Calculated properties

Q: What does r²SCAN give for Ti2NiB2 (P4/mbm)?
A: The lattice constant a is 5.504 Å and the lattice constant c is 3.415 Å.

Q: What does r²SCAN give for an Au_Ru center in RuTi2 (P4/mmm) (sublattice concentration 1/8)?
A: The lattice constant a is 3.083 Å, the lattice constant c is 9.779 Å, the mean distance from the doped site to its 8 nearest neighbours is 2.730 Å and the change in volume per atom is 1.109 %.

Task: estimate the r²SCAN result for Bi substituting for Sn (next to 4 Ge) in Sn2Ge3 (C2/c) (1 in 12).
Answer: lattice constant a 6.070 Å, lattice constant b 30.47 Å, lattice constant c 4.294 Å, mean distance from the doped site to its 4 nearest neighbours 2.760 Å and change in volume per atom 1.608 %

Task: estimate the HSE result for a Sn_Si center in pyrite-type N2Si (sublattice concentration 1/16).
Answer: lattice constant a 4.464 Å, mean distance from the doped site to its 6 nearest neighbours 2.064 Å and change in volume per atom 2.921 %